Calculated properties

1. near-interface Sb_Si defect on a Si DB site (three N neighbors) in the SiO$_{2}$/Si$_{3}$N$_{4}$ stack, a-Si$_{3}$N$_{4}$ side of interface 1, d = 6.8 Å: r2SCAN meta-GGA (remark: one site in one model; a metastable level in HSE06; the same calculation in HSE06 missed its lab check) ε(0/-1) − E$_{VBM}$, a-Si$_{3}$N$_{4}$ 2.32 eV